crystal & space group & theory & bulk modulus [GPa] \\
\hline
hafnium zirconium carbide HfZr3C4 & R-3m & r²SCAN & 234 \\
intermetallic Hf3Co2In3 & P-62m & GGA-PBEsol & 135 \\
ZnIn2GeAs4 & I-42m & r2SCAN+rVV10 & 65 \\
AuGa & Pnma & r²SCAN & 101 \\
thorium iridium silicide ThIr2Si2 & P4/nmm & r²SCAN & 204 \\
Cu2InBS4 & I-4 & r²SCAN & 92 \\
intermetallic Fe5Sn & P-3m1 & r2SCAN+rVV10 & 155 \\
potassium bismuth copper sulfide KBiCu2S3 & P-1 & r²SCAN & 34 \\